First-principles data

Na2LiO9 in Imm2 / DFT-PBEsol / E_f -0.64 eV atom⁻¹
Nb2CoAl8 in P4/mmm / OFR2 / density of states within about 0.4 eV of the Fermi energy 0.497 states/eV per atom
GST-124 (GeSb₂Te₄) in R3m, [11̄00]–[0001] shear strain: +0.75% / rVV10 / lowest ω_opt(Γ) (< 0 if imaginary) 31.50 cm^-1
SnGa₂Ni₂ in P3̄m1, under biaxial strain of -4.5% in the (0001) plane / HSE03 / lowest ω_opt(Γ) (< 0 if imaginary) 132.4 cm^-1
Zn₂AuAgZr₂ in P6̄m2, under 5 GPa / DFT-r2SCAN / density of states within about 0.2 eV of the Fermi energy 0.512 states/eV per atom
AlAsSiS in P3m1 / rev-vdW-DF2 / bulk modulus B_0 34 GPa
HfAsSb in P4/nmm / DFT-PBEsol / C33 186.6 GPa / C44 19.54 GPa / isotropic Poisson ratio (VRH) 0.339 / v_L (polycrystal) 3.986 km s⁻¹ / transverse elastic wave velocity in the polycrystal 1.965 km s⁻¹ / elastic Debye temperature θ_D 236.4 K
Ni2AlSi2 in P-3m1 / DFT-PBEsol / E_f -0.49 eV atom⁻¹